## an O vacancy with added 2 H near the interface of amorphous Al2O3 on amorphous InGa3Zn2O8, 2.6 Å into the amorphous InGa3Zn2O8 from interface 1
r2SCAN meta-GGA results
remark: one site in one model; includes a wider rearrangement of the stack; a lower structure may be missing; the passivant doesn't stay bonded at the defect; an unsure charge correction; its depth differs with its charge; not checked against measurements
H binding energy, positive when bound, referenced to 2 separate H_i 5.5 Å into a-InGa<sub>3</sub>Zn<sub>2</sub>O<sub>8</sub>, E<sub>F</sub> at the VBM of a-InGa<sub>3</sub>Zn<sub>2</sub>O<sub>8</sub>: -0.61 eV
binding energy, positive = bound, referenced to 2 separate H interstitial atoms 5.5 Å into the amorphous InGa<sub>3</sub>Zn<sub>2</sub>O<sub>8</sub>, at E<sub>F</sub> = E<sub>mid</sub>(a-InGa<sub>3</sub>Zn<sub>2</sub>O<sub>8</sub>): -0.61 eV

## a-SiO<sub>2</sub> with F at an areal density of 4.1 × 10¹⁴ cm⁻², etch step (*O)SiF3 + HCl(g) → *OH + SiClF3(g) (HCl breaking the last Si-O back bond; once the site has reacted with 1 HF), initial coordination shell of the reacting Si: 3 F at 1.56, 1.57 and 1.57 Å plus 1 O at 1.61 Å, scissile bond 1.61 Å, supercell area 1.45 nm²
HSE06-D3(BJ)//r²SCAN+rVV10 results
remark: r2SCAN+rVV10 missed its lab check on barriers; one patch of a glass that a learned potential made; one site of one small amorphous model; the surface is metastable, as it has a lower form
E<sub>act</sub> (adsorbed reactants → TS): 1.35 eV
E(TS) − E(separated reactants): 1.17 eV
transition-state energy relative to the adsorbed products: 1.27 eV

## initially clean β-Si<sub>3</sub>N<sub>4</sub>(10-10) with 4.5 Cl/nm² adsorbed, A = 1.32 nm² per surface cell
r²SCAN+rVV10 results
remark: a rebuilt layer, which a real surface needn't reach
energy of the highest occupied electronic state in the slab's upper half, with the vacuum level at zero: -6.58 eV
LUMO energy of the top half of the slab with respect to the vacuum level: -3.60 eV

## gas-phase dissociation W(OMe)3 → W(OMe)2 + OCH3
ωB97M-V//ωB97X-D3(BJ) results
remark: not checked against measurements; a ground state's spin is unsure
bond dissociation energy (BDE) at 0 K: 3.47 eV